With PBEsol, we obtain for a Te substitutional on P in Y₄AsPSe₂ (P2/m) (1 in every 4 substituted) a density of states within about 0.4 eV of the Fermi level of 0.333 states/eV per atom.
With HSE06, we obtain for a neutral native Sc interstitial in ScAg₈ intermetallic (I4/mmm) (supercell size: 27 atoms) a density of states within about 0.4 eV of the Fermi level of 0.389 states/eV per atom.
With LDA, we obtain for neutral N at an interstitial site in MgRhCu₂ intermetallic (P4/mmm) (supercell size: 32 atoms) a density of states within about 0.4 eV of the Fermi level of 0.411 states/eV per atom.
With vdW-DF3-opt2, we obtain for Ti₂RuAl₃ intermetallic (P6₃/mmc) a density of states within about 0.4 eV of the Fermi level of 0.939 states/eV per atom.
Calculations on a neutral P-site vacancy (3-fold site) in Al₃BN₂P₂ (P3m1) (supercell size: 32 atoms) with LDA yield a density of states within about 0.4 eV of the Fermi level of 0.123 states/eV per atom.
With r2SCAN, we obtain for a neutral Cu antisite on the Sc site in calcium scandium copper germanide CaScCu₂Ge₂ (P-3m1) (supercell size: 24 atoms) a density of states within about 0.4 eV of the Fermi level of 0.370 states/eV per atom.
With r2SCAN+SOC, we obtain for a neutral Si antisite on the Sn site in SnGeSi (P-3m1) (supercell size: 24 atoms) a density of states within about 0.4 eV of the Fermi level of 0.160 states/eV per atom.
With rVV10, we obtain for a neutral W-site vacancy (4-fold site) in W₂V₂S₅Te₃ (Pm) (supercell size: 24 atoms) a density of states within about 0.4 eV of the Fermi level of 0.600 states/eV per atom.
With mBEEF, we obtain for Ag₂Zn₃Al₂ intermetallic (C2/m) a density of states within about 0.4 eV of the Fermi level of 0.301 states/eV per atom.
Calculations on a neutral native Ge interstitial in calcium iridium palladium germanide Ca₂Ir₃PdGe₄ (P-4m2) (supercell size: 30 atoms) with optPBE-vdW yield a density of states within about 0.4 eV of the Fermi level of 0.481 states/eV per atom.
Calculations on a neutral Cu-site vacancy in Pd₃AgCu₂ intermetallic (P4/mmm) (supercell size: 24 atoms) with rev-vdW-DF2 (remark: doubtful) yield a density of states within about 0.4 eV of the Fermi level of 1.211 states/eV per atom.
With r2SCAN+SOC, we obtain for SrAuIn intermetallic (Pnma) a density of states within about 0.4 eV of the Fermi level of 0.462 states/eV per atom.
Calculations on SrIr₂In₂ intermetallic (Fmmm) with r2SCAN yield a density of states within about 0.4 eV of the Fermi level of 0.486 states/eV per atom.
Calculations on a neutral Rh-site vacancy (site 2 of 5) in WRh₅ intermetallic (Amm2) (supercell size: 36 atoms) with HSE06 yield a density of states within about 0.4 eV of the Fermi level of 0.773 states/eV per atom.
Calculations on a neutral F-site vacancy (next to 1 Ag, 1 Bi and 1 Sr) in strontium silver bismuth fluoride SrAg₂BiF₈ (P-1) (supercell size: 36 atoms) with r2SCAN (remark: doubtful: the average over energy may be far from the value at the Fermi level itself, and can even change the other way) yield a density of states within about 0.4 eV of the Fermi level of 0.532 states/eV per atom.
With r2SCAN, we obtain for a neutral Eu-site vacancy in EuBi₂O₄Cl (P4/mmm) (supercell size: 32 atoms) a density of states within about 0.4 eV of the Fermi level of 0.448 states/eV per atom, a spin polarisation near the Fermi level of 75.71 %, a net spin moment of the cell of 15 μB and a largest spin moment on one atom of 5.787 μB.